Simulation summary

When ZrEuSe₃ (space group Pnma, #62) is calculated with r2SCAN meta-GGA, the mean Bader charge (Eu) is 1.53 e, the mean Bader charge (Zr) is 2.03 e and the mean Bader charge (Se) is -1.18 e.